Formula  Symmetry  Case  observed  Theory  Remark  Result
PbZrO3  P4mm  -  PbZrO3 (Pbam): density 8.3 g/cm³  DFT-PBEsol  -  cell length a 4.105 Å; length of lattice vector c 4.251 Å; ρ 8.029 g/cc; average nearest-neighbor distance 2.125 Å
PbCdS2  P3m1  at 2 GPa  -  DFT-PBE  -  (V − V_0)/V_0 -4.639 %
Ba2HgFeS4  P4/mmm  +0.5% biaxial strain in the (110) plane  -  DFT-PBEsol  -  out-of-plane strain ε_⊥ for the (110) orientation -0.255 %
MnCd2Al  Fm-3m  -  -  DFT-PBEsol  -  enthalpy of formation 0.3 eV atom⁻¹
NaLaTi2O6  I-42m  -2.25% uniaxial strain along [001], other dimensions held  -  DFT-PBEsol  -  ΔE vs. the undeformed cell 7.229 meV/atom; tension-positive uniaxial stress -8.952 GPa
Pb2NbSnS6  P4/mmm  -  -  MACE-MPA-0 (machine-learned potential)  -  wavenumber of the lowest-lying optical phonon at the Brillouin zone centre (negative if imaginary) -159.9 cm-1
Fe3Co2Cu7  P-4m2  -  -  DFT-PBEsol  -  density of states within about 0.4 eV of the Fermi energy 0.887 states/eV per atom; electron spin polarization in an energy window around E_F -64.35 %; largest atomic spin magnetic moment 2.620 Bohr magnetons
Pb2AlNbO6  P4/mmm  -  -  DFT-PBEsol  doubtful  electron band mass 0.40 m0
ZnSiN2  P3m1  -  ZnSiN2 (Pna21): refractive index 2.179 (film, at 676.4 nm, in the basal plane, TE min guided mode, assumed to be n_x)  DFT-PBE  doubtful  mean clamped-ion dielectric constant 6.185; long-wavelength refractive index n_∞ averaged over polarisation directions 2.487
SnMoSe4  P-3m1  -  -  DFT (LDA)  -  density of states within about 0.4 eV of the Fermi energy 0.296 states/eV per atom
Pd6Ge2Si  P-62c  -  -  DFT-PBE  -  mean atomic volume 15 Å3/atom
TiTaGeSi3  C2  -  -  SevenNet-l3i5 (machine-learned potential)  without LO-TO splitting  highest-frequency Γ mode without LO–TO splitting 413 cm-1